DFT results

Crystal & System & Theory & Remark & C_Q(¹⁷O) [MHz] \\
\hline
amorphous InGaZnO4 of low density (4.75 g/cm³) & O atom (bonded to 1 In, 1 Ga and 1 Zn; 3.27 Å from the defect) at interstitial H (charge -1; as a hydroxyl; nearest metals Zn at 2.5 Å, In at 2.7 Å, In at 2.7 Å, Ga at 2.9 Å and Ga at 3.6 Å) & LAK on r2SCAN geometries & such values missed their lab check; a learned potential made the glass; it may ionize in a larger cell; metals trap two of the electrons, and in HSE06 such forms are almost never as stable as charge +1 & -3.81 \\